## decomposition of adsorbed Ir(CH₂CHCH₂)(CO) to adsorbed Ir(CO) and adsorbed CH₂CHCH₂ on the Ir(211) surface
rev-vdW-DF2 results
remark: this method missed its lab check
activation barrier from the adsorbed reactant: 0.12 eV

## CCHCHO* dissociation to CCHCO* + H* at the (0001) surface of ruthenium
rev-vdW-DF2 results
remark: this method missed its lab check
activation barrier from the adsorbed reactant: 0.35 eV

## the reaction CH2CH2CHC* → CHCH2CHC* + H* on Rh(211)
RPBE//rev-vdW-DF2 results
activation barrier from the adsorbed reactant: 0.53 eV

## elementary step *Al(acac)(CH₃)₂ → *Al(CH₃)₂ + *acac on CoAl(110) (Al/Co-terminated), acac: acetylacetonate
RPBE//rev-vdW-DF2 results
remark: the program warned about an electronic state; only an estimate, as no saddle converged; the reactant is unbound in this method, so this means little
activation barrier from the adsorbed reactant: 0.85 eV

## *Ti(NH₃)Br₂ → *Ti(NH₂)Br₂ + *H on the N/Ti-terminated TiN(100) facet
rev-vdW-DF2 results
remark: this method missed its lab check
activation barrier from the adsorbed reactant: 0.59 eV

## reaction Al(N(CH3)2)(dmap)* → Al(N(CH3)2)* + dmap* on Al-terminated θ-CuAl2(001), dmap: 1-dimethylamino-2-propoxide
optB88-vdW//rev-vdW-DF2 results
remark: the same calculation in rev-vdW-DF2 missed its lab check
activation barrier from the adsorbed reactant: 1.44 eV

## reaction CH₃NC(CH₃)NCH₂* → CH₃NC(CH₃)NCH* + H* on Ru/Si-terminated CsCl-type RuSi(110)
RPBE//rev-vdW-DF2 results
activation barrier from the adsorbed reactant: 1.01 eV
energy of the transition state relative to the gas-phase reactant: 0.01 eV

## the reaction Mo((CH3)3CN)2(N(CH3)2)2* → Mo((CH3)3CN)(N(CH3)2)2* + (CH3)3CN* on Mo(110) precovered with 9.1 O per nm², 1.75 nm² cell
RPBE//rev-vdW-DF2 results
remark: the layer rearranges into a higher form than its reference, and a lower one may exist; the reactant is unbound in this method, so this means little
activation barrier from the adsorbed reactant: 0.29 eV